CsInBr3(001) surface [P-1], 8.7 Å film | sX-LDA | ionization potential (IP): 6.31 eV
GaAl4N5(100) surface [I-4], 3.5 Å film | PBEsol+D3(BJ) | ionization potential (IP): 5.54 eV
Ca2ZnNAs(100) surface [P21/m], 19.0 Å film | hybrid DFT (HSE06) | ionization potential (IP): 2.70 eV
Ba5Sb4(001) surface [Cmce], 13.5 Å film | DFT-PBEsol | ionization potential (IP): 2.62 eV
LaOBr [P4/nmm], (101) surface, 14.3 Å film | DFT (r2SCAN) | ionization potential (IP): 4.55 eV
Sc3Ga2N5(010) surface [Immm], 8.9 Å film | HISS | ionization potential (IP): 4.89 eV
Ca2MnI6 [P-31m], atomically thin sheet, 2 layers | r²SCAN+rVV10 | ionization potential (IP): 6.42 eV
Bi2Sb2Ga2Te9 [C2/m], atomically thin sheet, 2 layers | hybrid DFT (HSE06) (remark: doubtful: this k-mesh is coarse for a metal) | ionization potential (IP): 5.07 eV
ZrSSe [P2/m], atomically thin sheet, 4 layers | HSE06+D3 | ionization potential (IP): 6.46 eV
MgGaAs(100) surface [C2], 11.1 Å film | DFT (r2SCAN) | ionization potential (IP): 4.40 eV
Fr2Pd3Te4 [Fmmm], (110) surface, 11.9 Å film | DFT-PBEsol | ionization potential (IP): 3.43 eV
In3GaSe4 [Pm], atomically thin sheet, 2 layers | PBEsol+D3 (remark: doubtful) | ionization potential (IP): 5.72 eV